Simulation summary

crystal; space group; case; theory; remark; isotropic HFCC of ²⁹Si [MHz]; A_dip(²⁹Si) (A∥ = A_iso + 2A_dip) [MHz]
α-quartz SiO2; P3221; P on O's site, charge +1, spin 1, about C1 symmetry, nucleus: Si with 3 O at 1.59 Å and 1 P at 2.23 Å, 2.23 Å from the atom with the most spin; PBEsol on HSE06 geometries; "the ground state is unsure; the isotropic part lacks core polarization"; -10.9; -1.95
diamond cubic Si; Fd-3m; Sb on Si's site next to interstitial C, charge 0, spin 1/2, about Cs symmetry, nucleus: Si with 1 C at 1.77 Å and 2 Si at 2.29 Å, with the most spin; DD-PBE0 on HSE06 geometries; the isotropic part lacks core polarization; -101; -37.7
beta-silicon nitride; -; interstitial carbon atom, charge +1, spin 1/2, about C1 symmetry, nucleus: Si with 4 N at 1.70 to 1.73 Å, 2.54 Å from the atom with the most spin; DD-PBE0 on HSE06 geometries; the isotropic part lacks core polarization; -81.6; -5.48
4H-silicon carbide; -; vacancy–oxygen complex (v_Si–O_i), 4H polytype, charge +1, spin 1/2, on the hexagonal site of Si, about Cs symmetry, nucleus: Si with 4 C at 1.84 to 1.89 Å, 1.84 Å from the atom with the most spin, mean of 3 alike; DFT-HSE06; "a lower, rearranged state exists; the isotropic part lacks core polarization"; 31.9; 0.74
Si2N2O; Cmc21; C on N's site next to a vacancy of N, charge -1, spin 1/2, about C1 symmetry, nucleus: Si with 1 O at 1.62 Å and 3 N at 1.70 to 1.72 Å, 2.95 Å from the atom with the most spin; DFT-HSE06; the isotropic part lacks core polarization; -32.5; -2.29